r²SCAN and r²SCAN+rVV10 run on Rb2AgNbS4 (Fddd) finished: highest longitudinal-optic (LO) polar mode frequency = 444 cm⁻¹
r²SCAN+rVV10 and HSE06 run on MnGaAlSe4 (I-4) finished: highest longitudinal-optic (LO) polar mode frequency = 385 cm⁻¹
r²SCAN and r²SCAN+rVV10 run on GaSeF (Pnnm) finished: highest longitudinal-optic (LO) polar mode frequency = 640 cm⁻¹
r²SCAN and r²SCAN+rVV10 run on BiO(IO3) (Pca21) finished: highest longitudinal-optic (LO) polar mode frequency = 776 cm⁻¹
r²SCAN+U and HSE06 run on V₃Si₂O₈ (Pc) finished: highest longitudinal-optic (LO) polar mode frequency = 1060 cm⁻¹
DFT-r2SCAN run on SrSnO₃ (strontium tin oxide) (Imma) finished: highest longitudinal-optic (LO) polar mode frequency = 748 cm⁻¹
r²SCAN and HSE06 run on KAgNpS3 (Cmcm) finished: highest longitudinal-optic (LO) polar mode frequency = 293 cm⁻¹
r²SCAN and r²SCAN+rVV10 run on Ag2HgSiSe3S (Cm) finished: highest longitudinal-optic (LO) polar mode frequency = 530 cm⁻¹
r²SCAN and HSE06 run on Ag2ZnZr2F14 (C2/m) finished: highest longitudinal-optic (LO) polar mode frequency = 666 cm⁻¹
r²SCAN and HSE06 run on Sm₃MnAlS₇ (P6₃) finished: highest longitudinal-optic (LO) polar mode frequency = 496 cm⁻¹
DFT-r2SCAN run on Na₂MgSiO₄ (Pc) finished: highest longitudinal-optic (LO) polar mode frequency = 996 cm⁻¹
r²SCAN and r²SCAN+rVV10 run on Ca2MgSbAs (Cmc21) finished: highest longitudinal-optic (LO) polar mode frequency = 303 cm⁻¹
r²SCAN and r²SCAN+rVV10 run on Tl3PbBr5 (P212121) finished: highest longitudinal-optic (LO) polar mode frequency = 141 cm⁻¹
DFT-r2SCAN run on MgZn2SeO6 (C2/c) finished: highest longitudinal-optic (LO) polar mode frequency = 767 cm⁻¹
DFT-r2SCAN run on δ-zinc dicyanoaurate(I) finished: highest longitudinal-optic (LO) polar mode frequency = 2254 cm⁻¹
DFT-r2SCAN run on Lu₂Si₂O₇ (lutetium disilicate) (P4₃2₁2) finished: highest longitudinal-optic (LO) polar mode frequency = 1084 cm⁻¹